Ca4RhAg3 (10-10) surface (R-3m, No. 166), 4.4 Å film
functional: HSE06 hybrid DFT
remark: doubtful: it includes the strain energy of another functional's geometry
surface energy γ: 0.7 J/m²

In3AsS3 (Cm), (010) surface, 8.1 Å film
functional: DFT (PBEsol)
surface energy γ: 0.4 J/m²

ScRhCoSi2 (100) surface (I-4m2, No. 119), 3.8 Å film
functional: r2SCAN meta-GGA
surface energy γ: 2.1 J/m²

TaMn2B4 (010) surface (Immm, No. 71), 7.8 Å film
functional: MACE-MPA-0 (machine-learned potential)
surface energy γ: 3.2 J/m²

MgZr6Bi2 (P-62m), (10-10) surface, 6.7 Å film
functional: SevenNet-0 (machine-learned potential)
surface energy γ: 1.0 J/m²

Zr2CrZn (P4/mmm), (110) surface, 4.6 Å film
functional: r2SCAN+rVV10
remark: doubtful: the reference from which the result counts may be unsound
surface energy γ: 1.7 J/m²

RuRh3 (P63/mmc), (0001) surface, 8.6 Å film
functional: PET-OMat-S (machine-learned potential)
surface energy γ: 2.2 J/m²

Cd2STe (010) surface (Pmc21, No. 26), 22.5 Å film
functional: DFT (PBEsol)
surface energy γ: 0.3 J/m²

CaAgGe2 (010) surface (P21/m, No. 11), 6.4 Å film
functional: vdW-DF2
remark: doubtful: it includes the strain energy of another functional's geometry
surface energy γ: 0.5 J/m²

Al2BAs3 (010) surface (Imm2, No. 44), 17.1 Å film
functional: DFT (PBEsol)
surface energy γ: 1.0 J/m²

UFeSi (010) surface (Pnma, No. 62), 5.8 Å film
functional: DFT (PBEsol)
surface energy γ: 2.1 J/m²

ScBiS3 (100) surface (P21/m, No. 11), 12.2 Å film
functional: HSE06 hybrid DFT
surface energy γ: 0.6 J/m²

GaAlSSe2 (Cc), (010) surface, 5.7 Å film
functional: DFT (PBEsol)
surface energy γ: 0.4 J/m²

V9Cu (010) surface (Cmmm, No. 65), 4.0 Å film
functional: HSE06 hybrid DFT
remark: doubtful: it includes the strain energy of another functional's geometry
surface energy γ: 2.5 J/m²

Fr2TlAlF6 (110) surface (Fm-3m, No. 225), 12.9 Å film
functional: DFT (PBEsol)
surface energy γ: 0.3 J/m²

IrRh4Al5 (P4/mmm), (101) surface, 11.7 Å film
functional: r2SCAN meta-GGA
surface energy γ: 2.8 J/m²